formula & system & theory & remark & result \\
\hline
single Sb atom adsorbed at an A-type, square-microfaceted step of Au(111) & - & r²SCAN+rVV10 & - & energy at the lower step edge relative to the terrace -0.812 eV \\
baddeleyite (ZrO₂) & N interstitial, M_tot = 1 μ_B at q = -2, M_tot = 0 μ_B at q = -3 & HSE06 & one charge is never the lowest (negative U); such energies were too low in their lab check & photon energy of vertical emission on electron capture at charge -2, if radiative 0.66 eV; vertical excitation energy from the defect level to the CBM, initial charge state -3 4.14 eV \\
fluorinated monoclinic HfO2(-111), with 18.3 F per nm² & ligand transfer F* + SiCl(CH3)3 → Cl* + SiF(CH3)3, which hands Cl to a top Hf atom (originally bonded to 5 F and 3 O), 1.31 nm² cell & ωB97M-V//r²SCAN+rVV10 & not checked against measurements; a surface atom is also pulled from its site; the starting site has a lower form; the surface is metastable, as it has a lower form & reaction energy from the separated reactants to the adsorbed products, before desorption 0.16 eV \\
reaction TiCpCl3(g) + 7/6 Si3H8(g) → TiSi2(s) + 3/2 SiCl2(g) + 5/2 C2H4(g) + 13/6 H2(g) & - & CCSD(T) with measured sublimation enthalpies and rev-vdW-DF2's formation energy of the solid & - & heat of reaction at 298 K (ΔH) 1.92 eV \\